Computed values

Within PBEsol, the bcc V(110) / hcp Ru(0001) junction (listed from the bottom up, strained by up to 2.5%, close-packed rows parallel) (remark: the same calculation in r2SCAN missed its lab check; an idealized interface) is found to have a work of adhesion (between the lower V and the upper Ru) of 5.96 J/m².